Computed values

Crystal	Space group	Method	Result
KNiIn4	Cmcm, orthorhombic	r2SCAN	volume 24 Å³/atom
Ag15CuGa8B8O32	C2	r2SCANh	energy of formation -1.5 eV/atom
Ag2HgSiO4	Fmm2, orthorhombic	HSE06	energy of formation -1.1 eV/atom
Y3Ge4(010) slab	Cmcm, orthorhombic	r2SCAN+rVV10	work function 3.2 eV